First-principles data

crystal; symmetry; case; functional; remark; result; measured
Ni12CdAl3; P4/mmm; -; PET-OMat-S (machine-learned potential); -; bulk modulus B 173 GPa; -
BiTaSe4; P-6m2; -; DFT-LDA; -; calculated VBM–CBM gap 0.00 eV; -
Ba3LaTaAl3O12; Amm2; -; MACE-MPA-0 (machine-learned potential); -; formation energy -3.07 eV/atom; -
3C-silicon carbide; -; -; DFT (PBE); -; formation energy -0.27 eV/atom; formation enthalpy -65.3 kJ/mol (cubic, beta, 298.15 K)
ordered AlP0.5As0.5; P-4m2; +2% uniaxial strain parallel to [110]; DFT (PBEsol); -; calculated minimum vertical band gap 1.252 eV; -
TlInSe3; R3m; -; PBE+D3; doubtful; electronic DOS in a window of about ±0.2 eV centered on the Fermi energy 0.202 states/eV per atom; -
diamond cubic Si; Fd-3m; -; revTPSS; -; "modulus of rigidity (Hill average) 62.04 GPa; E_VRH 152.6 GPa; C11 156.7 GPa; C12 62.64 GPa; C44 74.67 GPa"; shear modulus 66.7 GPa (298 K, Voigt-Reuss-Hill average), Young's modulus 160 GPa (300 K, nominal value), C11 165.7 GPa (single crystal, 298 K, adiabatic), C12 63.9 GPa (cubic, single crystal, 298 K), C44 79 GPa (A4 (diamond), single crystal)
CsCl-type HgMn; Pm-3m; -; LDA (VWN); -; "electronic DOS in a window of about ±0.4 eV centered on the Fermi energy 0.644 states/eV per atom; max. atomic spin moment ms 3.625 Bohr magnetons"; ordered moment 3.7 μB (powder, for Mn, neutron diffraction)
Mo3Fe3AlGe; Pm; -; DFT (PBEsol); -; total magnetic moment per atom 0.75 Bohr magnetons per atom; -
HfCr; P-6m2; -; DFT-LDA; doubtful: it includes the strain energy of another functional's geometry; formation energy 0.60 eV/atom; -
gamma-dicalcium silicate; -; -3% isotropic strain within the (001) plane; CHGNet 0.3.0 (machine-learned potential); -; "E_strained − E_unstrained 10.33 meV/atom; mean in-plane stress (negative in compression) -4.018 GPa"; -
Ca2LaCP; P4mm; -0.75% isotropic strain within the (001) plane; PET-OMAD-S (machine-learned potential); -; volume 24.4 A^3/atom; -